DFT results

With PBE0, we obtain for Hg3SnTe5Zn in R3m a calculated smallest direct gap of 1.319 eV.
With DFT (r2SCAN), we obtain for BrF3PdRbTl in Pm (-2% biaxial strain in the (001) plane) a calculated smallest direct gap of 1.578 eV.
With BEEF-vdW, we obtain for SrCaAuBi in F-43m a calculated smallest direct gap of 0.298 eV.
Calculations on ordered Ge0.25Si0.75 in P3m1 with DFT (PBEsol) yield a calculated smallest direct gap of 0.628 eV.
With optB88-vdW, we obtain for LiHSe (lithium hydroselenide) in Cc (-1.6% uniaxial strain along [001]) a calculated smallest direct gap of 2.606 eV.
With r2SCAN0, we obtain for AuBa2O4Sc in P4/mmm (on the lattice of Ba2ScAgO4) a calculated smallest direct gap of 4.094 eV.
Calculations on Y2S2Te in P-3m1 with DFT (PBEsol) yield a calculated smallest direct gap of 1.859 eV.
Calculations on ordered MgSe0.5Te0.5 in I-42d with DFT (LDA) yield a calculated smallest direct gap of 2.125 eV.
With DSH+SOC, we obtain for orthorhombic perovskite yttrium indate (-1.5% biaxial strain in the (001) plane) a calculated smallest direct gap of 5.538 eV.
Calculations on NaO2Sc in R3m with DFT (r2SCAN) yield a calculated smallest direct gap of 5.178 eV.
With DD-RSH-CAM, we obtain for BI3 (boron iodide) in P6_3/m (at 4 GPa) a calculated smallest direct gap of 3.747 eV.
Calculations on AsGeSe in Pnna with r2SCAN+D3(BJ) yield a calculated smallest direct gap of 1.966 eV.